Formula	Space group	Case	Functional	Remark	Result
wurtzite AlN	P63mc	Hf on Al's site next to a vacancy of N, charge -1, spin 1/2, about C1 symmetry	r²SCAN on HSE06 geometries	-	integrated spin density summed over all Al sites 0.43 electrons; integrated spin density summed over all Hf sites 0.33 electrons; integrated spin density summed over all N sites 0.24 electrons
amorphous In-Ga-O with In:Ga = 1:5	-	In atom (bonded to 6 O; 3.95 Å from the defect) at an O vacancy holding one H (charge -1; as H on metal; the missing O was bonded to 1 In and 2 Ga; nearest metals Ga at 1.3 Å, Ga at 2.0 Å, In at 2.2 Å, Ga at 3.5 Å and Ga at 3.6 Å)	LAK on r²SCAN geometries	such values missed their lab check, which had only other elements; a learned potential made the glass; metals trap two of the electrons, and in HSE06 such forms are almost never as stable as charge +1	C_Q(¹¹⁵In) 249 MHz